Simulation summary

Calculations on calcium yttrium selenide (CaY2Se4) (Imma) with HSE06 yield a calculated bandgap energy of 1.87 eV.

Calculations on cesium thallium uranium chloride (Cs2TlUCl8) (P2/m) with r2SCAN+U yield a magnetic moment of 0.08 μ_B/atom.

Calculations on lutetium ruthenium boride (Lu2RuB6) (Pbam) with r2SCAN yield a number of electrons in occupied 5d states per Lu atom of 2.1, a DOS-weighted average of E − EF over occupied Lu 5d states of -4.52 eV, a number of electrons in occupied 4f states per Lu atom of 14, a DOS-weighted average of E − EF over occupied Lu 4f states of -4.50 eV, a number of electrons in occupied 4d states per Ru atom of 7.0 and a DOS-weighted average of E − EF over occupied Ru 4d states of -3.63 eV.

With r2SCAN+rVV10, we obtain for TlSrCl3 (Cmcm) a dNN(Sr–Cl) of 2.84 Å and a dNN(Tl–Cl) of 3.12 Å.

Calculations on Al2CS (I-42d) with r2SCAN yield a number of electrons in occupied 3p states per Al atom of 1.5, a number of electrons in occupied 2p states per C atom of 3.9, an occupied C 2p band center relative to the valence band maximum of -1.67 eV, a number of electrons in occupied 3p states per S atom of 4.7 and an occupied S 3p band center relative to the valence band maximum of -3.45 eV.

Calculations on the Ca-Sc-Pd compound Ca2ScPd2 (P4/mbm) with r2SCAN yield an ε2^inter(0.5 eV) of 63, an ε2^inter(0.75 eV) of 37, an ε2^inter(1 eV) of 41, an ε2^inter(1.25 eV) of 26, an ε2^inter(1.5 eV) of 18 and an ε2^inter(2 eV) of 12.

Calculations on lanthanum gold antimonide (La2Au3Sb) (Pmm2) with r2SCAN yield a Vzz(Sb) of -21.7 ×10²¹ V/m², a Sb quadrupolar asymmetry parameter ηQ of 0.33, a Sb NQCC (absolute value) of 285 MHz and a highest Sb NQR frequency of 83.9 MHz.

Calculations on CN3Ta4 (Pm-3m) with r2SCAN yield an average Ta Bader charge of 1.97 e, an average C Bader charge of -2.12 e and an average N Bader charge of -1.92 e.

Calculations on C13H9AgN4O3 (Cc) with r2SCAN+rVV10 yield a pressure derivative of the band gap of -46.6 meV/GPa, a calculated volume deformation potential of the band gap aV of 0.76 eV, a calculated aV (lowest direct gap) of 0.61 eV and an inverse volume compressibility of 16.2 GPa.

With r2SCAN, we obtain for manganese tin nitride (Mn7SnN2) (P4/mmm) a log-log slope of magnetic moment versus volume of 0.74 and an inverse volume compressibility of 104 GPa.

With r2SCAN, we obtain for the Sc-W-Fe compound Sc3WFe8 (R3m) a Js of 1.02 T and a spin polarization at the Fermi level of 10 %.

With r2SCAN, we obtain for Al2B8Ba4Br3NaO18 (P42nm) a dNN(B–O) of 1.35 Å, a dNN(Al–O) of 1.75 Å, a dNN(Na–O) of 2.53 Å, a dNN(Ba–O) of 2.77 Å, a dNN(Na–Br) of 2.87 Å and a dNN(Ba–Br) of 3.21 Å.

Calculations on the Ti-Co-Sn compound Ti4Co7Sn6 (R-3m) with r2SCAN yield an average Ti Bader charge of 1.32 e, an average Co Bader charge of -0.49 e and an average Sn Bader charge of -0.31 e.

Calculations on ErHSe (P-6m2) with r2SCAN yield an average volume per atom of 16.0 Å³ per atom.

With r2SCAN, we obtain for the Mg-Ag-Zn compound MgAgZn (Imma) a color coordinate L* of 88, an a* coordinate in CIELAB color space of 3, a colour coordinate b* of 2 and a C* of 3.

With r2SCAN, we obtain for the Nb-Ga-Al compound Nb4GaAl (P4/mcc) a Vzz(Nb) of 4.15 ×10²¹ V/m², a Nb quadrupolar asymmetry parameter ηQ of 1, a Nb NQCC (absolute value) of 32.1 MHz, a highest Nb NQR frequency of 4.90 MHz, a Vzz(Ga) of 6.60 ×10²¹ V/m² and a Ga quadrupolar asymmetry parameter ηQ of 0.00.